tetragonal Zn4SnSiO8 (space group I-4, no. 82), (110) in-plane biaxial strain of -1.5% by r2SCAN -> volume 12.2 Å³ per atom